O vacancy with added S near the amorphous SiO2/amorphous InGaZnO4 interface (model 2), at a depth of 1.3 Å in amorphous InGaZnO4 from interface 2 by HSE06 (remark: one site in one model; not checked against measurements) → binding energy of S relative to a free S atom (positive if bound), charge state 0 before and after binding 4.17 eV
an O vacancy with added S near the interface of amorphous Al2O3 on amorphous InGaZnO4, 6.4 Å into the amorphous InGaZnO4 from interface 1 by HSE06 (remark: one site in one model; the defect moves or rebonds away from this site; a lower structure may be missing; its depth differs with its charge; not checked against measurements) → binding energy of S relative to a free S atom (positive if bound), charge state +2 before and after binding 1.56 eV, binding energy with respect to atomic S (positive = exothermic binding) at E_F = E_V of amorphous InGaZnO4 2.22 eV, binding energy of S relative to a free S atom (positive if bound), Fermi level at midgap of amorphous InGaZnO4 1.56 eV